{"compound": "reaction iPr-amd* → CH3CH(CH3)NC(CH3)NC(CH3)CH3* + H* on Ni-terminated δ-Ni2Si(100) (axes b < a < c)", "system": "iPr-amd: N,N'-diisopropylacetamidinate", "method": "harmonic transition-state theory on optB88-vdW//rev-vdW-DF2", "remark": "the same calculation in rev-vdW-DF2 missed its lab check on barriers", "log10 of the forward rate constant in s⁻¹ (200 °C)": 3.0, "log10 of the forward rate constant in s⁻¹ (300 °C)": 4.8, "log10 of the forward rate constant in s⁻¹ (400 °C)": 6.1, "log10 of the backward rate constant in s⁻¹ (300 °C, per site at unit coverages)": 6.0}
{"compound": "reaction SiCl3N(CH3)2* → N(CH3)2* + SiCl3* on Si/Ti-terminated C54-TiSi2(131) (axes a < b < c)", "method": "harmonic transition-state theory on r2SCAN+rVV10//rev-vdW-DF2", "remark": "the same calculation in rev-vdW-DF2 missed its lab check on barriers; only an estimate, as no saddle converged; further bonds break past the saddle", "log10 of the forward rate constant in s⁻¹ (200 °C)": 2.0, "log10 of the forward rate constant in s⁻¹ (300 °C)": 4.0, "log10 of the forward rate constant in s⁻¹ (400 °C)": 5.4, "log10 of the backward rate constant in s⁻¹ (300 °C, per site at unit coverages)": -9.6, "log10 of the reaction probability per collision from the gas (300 °C)": -3.9}
{"compound": "reaction RuF* + H* → Ru* + HF* on Al-terminated RuAl(100)", "method": "harmonic transition-state theory on optB88-vdW//rev-vdW-DF2", "remark": "the same calculation in rev-vdW-DF2 missed its lab check on barriers; an earlier saddle may be higher", "log10 of the forward rate constant in s⁻¹ (200 °C, per site at unit coverages)": -2.3, "log10 of the forward rate constant in s⁻¹ (300 °C, per site at unit coverages)": 0.4, "log10 of the forward rate constant in s⁻¹ (400 °C, per site at unit coverages)": 2.2, "log10 of the backward rate constant in s⁻¹ (300 °C, per site at unit coverages)": 11.0}
{"compound": "PF2O(a) → PF2(a) + O(a) on the Co(0001) facet", "method": "harmonic transition-state theory on optB88-vdW//rev-vdW-DF2", "remark": "the same calculation in rev-vdW-DF2 missed its lab check on barriers", "log10 of the forward rate constant in s⁻¹ (200 °C)": 1.1, "log10 of the forward rate constant in s⁻¹ (300 °C)": 3.1, "log10 of the forward rate constant in s⁻¹ (400 °C)": 4.5, "log10 of the backward rate constant in s⁻¹ (300 °C, per site at unit coverages)": 4.3}
{"compound": "decomposition of adsorbed COOH to adsorbed CO and adsorbed OH on the Rh(211) surface", "method": "harmonic transition-state theory on r2SCAN+rVV10//rev-vdW-DF2", "remark": "the same calculation in rev-vdW-DF2 missed its lab check on barriers; the slab's lower magnetic state isn't used", "log10 of the forward rate constant in s⁻¹ (200 °C)": 8.1, "log10 of the forward rate constant in s⁻¹ (300 °C)": 9.1, "log10 of the forward rate constant in s⁻¹ (400 °C)": 9.8, "log10 of the backward rate constant in s⁻¹ (300 °C, per site at unit coverages)": -1.2}
{"compound": "CH2NH* dissociation to CH2N* + H* on the HfN(100) surface exposing both Hf and N", "method": "harmonic transition-state theory on RPBE//rev-vdW-DF2", "remark": "the program warned about an electronic state", "log10 of the forward rate constant in s⁻¹ (200 °C)": -2.9, "log10 of the forward rate constant in s⁻¹ (300 °C)": -0.1, "log10 of the forward rate constant in s⁻¹ (400 °C)": 1.9, "log10 of the backward rate constant in s⁻¹ (300 °C, per site at unit coverages)": -1.6, "log10 of the reaction probability per collision from the gas (300 °C)": -4.5}
{"compound": "reaction chain-C6* → CCCC* + C2* on Si-terminated tetragonal MoSi2(112)", "system": "chain-C6: a chain of bare carbon atoms", "method": "harmonic transition-state theory on optB88-vdW//rev-vdW-DF2", "remark": "the same calculation in rev-vdW-DF2 missed its lab check on barriers", "log10 of the forward rate constant in s⁻¹ (200 °C)": -10.2, "log10 of the forward rate constant in s⁻¹ (300 °C)": -5.9, "log10 of the forward rate constant in s⁻¹ (400 °C)": -2.9, "log10 of the backward rate constant in s⁻¹ (300 °C, per site at unit coverages)": 4.1}
{"compound": "the reaction RuCp(CO)2* → Ru(CO)2* + (Cp)* on Ru(10-15)", "method": "harmonic transition-state theory on RPBE//rev-vdW-DF2", "log10 of the forward rate constant in s⁻¹ (200 °C)": 8.0, "log10 of the forward rate constant in s⁻¹ (300 °C)": 8.8, "log10 of the forward rate constant in s⁻¹ (400 °C)": 9.4, "log10 of the backward rate constant in s⁻¹ (300 °C, per site at unit coverages)": 6.1}